First-principles data

Q: What does MACE-MPA-0 (machine-learned potential) give for Hf4NbGa3 (space group I4/mmm)?
A: The bulk modulus is 141 GPa.

Q: What does DFT (r2SCAN) give for InAu2Sc3 (space group P4/mmm)?
A: The bulk modulus is 96 GPa.